compound & case & theory & remark & result \\
\hline
amorphous SiO2 surface with an OH density of 4.1 nm⁻² & reaction O-[C3H9Si]* + WF6 → O-WF5* + [C3H9Si]F at a full inhibitor layer of (dimethylamino)trimethylsilane (bound by SiMe3(NMe2) + H* → SiC3H9* + C2H7N; 2.8 per nm²), less one molecule per cell,, 1.45 nm² cell, gas at 10 Pa & transition-state theory on HSE06-D3(BJ)//r2SCAN+rVV10 & not checked against measurements; one patch of a glass that a learned potential made; the slab has a lower form; with estimated vibrations & log10 of the net rate per site in s⁻¹, ignoring competing reactions (250 °C) -17.0; log10 of the net rate per site in s⁻¹, ignoring competing reactions (400 °C) -13.3; log10 of the net rate per site in s⁻¹, ignoring competing reactions (550 °C) -10.9 \\
a-Si3N4 with an areal density of 4.3 per nm² for NH2 and 4.3 per nm² for NH & reaction N-H* + SnCl4 → N-SnCl3* + HCl, 1.16 nm² cell, gas at 10 Pa & transition-state theory on rev-vdW-DF2//r2SCAN+rVV10 & this method missed its lab check on sticking probabilities; its edge-sharing tetrahedra may be unusually reactive; one patch of a glass that a learned potential made; the saddle may be that of another motion; the slab has a lower form & log10 of the net rate per site in s⁻¹, ignoring competing reactions (150 °C) 3.9; log10 of the net rate per site in s⁻¹, ignoring competing reactions (250 °C) 4.1; log10 of the net rate per site in s⁻¹, ignoring competing reactions (350 °C) 3.8; log10 of the net rate per site in s⁻¹, ignoring competing reactions (450 °C) 3.5 \\
clean tungsten (110) surface & reaction Ru(C6H6)(chd) → C12H13Ru* + H* (by C-H scission; Ru(C6H6)(chd) = (benzene)(1,3-cyclohexadiene)ruthenium), 1.13 nm² cell, gas at 10 Pa & transition-state theory on optB88-vdW//r2SCAN+rVV10 & r2SCAN+rVV10 missed its lab check on sticking probabilities; crowded by its periodic images; the adsorbed molecule has a nearly broken bond & log10 of the net rate per site in s⁻¹, ignoring competing reactions (150 °C) -0.6; log10 of the net rate per site in s⁻¹, ignoring competing reactions (250 °C) 2.0; log10 of the net rate per site in s⁻¹, ignoring competing reactions (350 °C) 3.6; log10 of the net rate per site in s⁻¹, ignoring competing reactions (450 °C) 4.0 \\
amorphous Al2O3 surface with an OH density of 7.2 nm⁻² & reaction O-H* + MoCl5 → O-MoCl4* + HCl at a full inhibitor layer of HCOOH (bound by HCOOH + OH* → CHO2* + H2O; 4.5 per nm²), less one molecule per cell,, 1.11 nm² cell, gas at 10 Pa & transition-state theory on r2SCAN+rVV10 & not checked against measurements; one patch of a glass that a learned potential made; the slab has a lower form; with estimated vibrations & log10 of the net rate per site in s⁻¹, ignoring competing reactions (250 °C) -6.8; log10 of the net rate per site in s⁻¹, ignoring competing reactions (400 °C) -4.4; log10 of the net rate per site in s⁻¹, ignoring competing reactions (550 °C) -3.7 \\
amorphous HfO2 surface with an OH density of 6.7 nm⁻² & reaction O-H* + HfCp2Cl2 → O-Hf(C5H5)Cl2* + CpH (HfCp2Cl2 = dichlorobis(cyclopentadienyl)hafnium) at a full inhibitor layer of (dimethylamino)trimethylsilane (bound by SiMe3(NMe2) + H* → SiC3H9* + C2H7N; 2.5 per nm²), 1.19 nm² cell, gas at 10 Pa & transition-state theory on optB88-vdW//r2SCAN+rVV10 & not checked against measurements; from a constrained structure, not a true saddle; one patch of a glass that a learned potential made; other bonds change too; with estimated vibrations & log10 of the net rate per site in s⁻¹, ignoring competing reactions (150 °C) -24.1; log10 of the net rate per site in s⁻¹, ignoring competing reactions (250 °C) -19.9; log10 of the net rate per site in s⁻¹, ignoring competing reactions (350 °C) -17.0 \\
clean copper (111) surface & reaction Ru(EtCp)(NC4H4) → Ru(NC4H4)* + EtCp* (Ru(EtCp)(NC4H4) = (ethylcyclopentadienyl)(pyrrolyl)ruthenium), 0.88 nm² cell, gas at 10 Pa & transition-state theory on optB88-vdW//r2SCAN+rVV10 & r2SCAN+rVV10 missed its lab check on sticking probabilities; a lower, reacted state exists; crowded by its periodic images; the product can fall back, so it assumes a further step that takes 1 s; the saddle may be that of another motion; with estimated vibrations & log10 of the net rate per site in s⁻¹, ignoring competing reactions (150 °C) -16.1; log10 of the net rate per site in s⁻¹, ignoring competing reactions (250 °C) -11.8; log10 of the net rate per site in s⁻¹, ignoring competing reactions (350 °C) -11.8; log10 of the net rate per site in s⁻¹, ignoring competing reactions (450 °C) -11.9 \\
clean ruthenium (0001) surface & reaction Ru(EtCp)2 → C14H17Ru* + H* (by C-H scission; Ru(EtCp)2 = bis(ethylcyclopentadienyl)ruthenium) at a full inhibitor layer of CF3COOH (bound by CF3COOH → C2O2F3* + ½ H2; 6.3 per nm²), less one molecule per cell,, 1.57 nm² cell, gas at 10 Pa & transition-state theory on optB88-vdW//r2SCAN+rVV10 & not checked against measurements; assumes that the H is carried off; the inhibitors move aside, over an unknown barrier; with estimated vibrations & log10 of the net rate per site in s⁻¹, ignoring competing reactions (150 °C) -11.1; log10 of the net rate per site in s⁻¹, ignoring competing reactions (250 °C) -9.3; log10 of the net rate per site in s⁻¹, ignoring competing reactions (350 °C) -8.0 \\
bare TiN(100) & reaction hexyne → C6H9* + H* (by C-H scission, on the surface's metal atoms; hexyne = 3-hexyne), 1.16 nm² cell, gas at 10 Pa & transition-state theory on optB88-vdW//r2SCAN+rVV10 & r2SCAN+rVV10 missed its lab check on sticking probabilities; assumes that the H is carried off & log10 of the net rate per site in s⁻¹, ignoring competing reactions (150 °C) -1.9; log10 of the net rate per site in s⁻¹, ignoring competing reactions (250 °C) -1.6; log10 of the net rate per site in s⁻¹, ignoring competing reactions (350 °C) -1.4; log10 of the net rate per site in s⁻¹, ignoring competing reactions (450 °C) -1.2 \\